DFT results

| Formula | Symmetry | Method | Result |
|---|---|---|---|
| Sn2ZrO6 | P42/mnm | DFT-r2SCAN | energy of formation -2.45 eV/atom |
| CoSmGe | Pnma | DFT-r2SCAN | density 8.42 g/cm³; energy above competing phases 59 meV/atom; states at Fermi level 0.66 per eV per atom |